Calculated properties

- KTl2InCl6 (R-3, rhombohedral): r2SCAN+rVV10 energy above hull 30 meV/atom, cohesive energy 3.16 eV/atom, density 4.32 g/cm³, formation energy with spin-orbit coupling -1.509 eV/atom
- CaY6S8 (Fm-3m): r2SCAN interband ε2 (0.5 eV) 1.6, interband ε2 (0.75 eV) 0.67, interband ε2 (1 eV) 0.61, interband ε2 (1.25 eV) 3.6, interband ε2 (1.5 eV) 3.2, interband ε2 (2 eV) 0.89
- MgV4S8 (F-43m, cubic): r2SCAN site moments (V) 1.40 μB
- C2H5N3O4S2 (P212121, orthorhombic): r2SCAN+rVV10 shifted to the HSE06 gap refractive index at 589 nm (along a) 1.73, refractive index at 589 nm (along b) 1.82, refractive index at 589 nm (along c) 1.65